GeSeSnTe [P4mm] | LDA | formation energy from the elements: -0.20 eV atom⁻¹
AgIn₂ [Fm3̄m] | PBEsol | formation energy from the elements: -0.03 eV atom⁻¹
TiMoN2 [P3m1] | PBE | formation energy from the elements: -0.80 eV atom⁻¹
N₃RuTiZr [P3m1] | SevenNet-0 (machine-learned potential) | formation energy from the elements: -0.90 eV atom⁻¹
NbSSe [P6̄m2] | PBE+D3(BJ) | formation energy from the elements: -1.00 eV atom⁻¹
In4NSb3 [P3m1] | SCAN (remark: doubtful: it includes the strain energy of another functional's geometry) | formation energy from the elements: 0.13 eV atom⁻¹
LaO₆RuSr₂ [R3̄] | r2SCAN (remark: not the ground state) | formation energy from the elements: -2.63 eV atom⁻¹
SiGe [I-4m2] | r2SCAN | formation energy from the elements: 0.44 eV atom⁻¹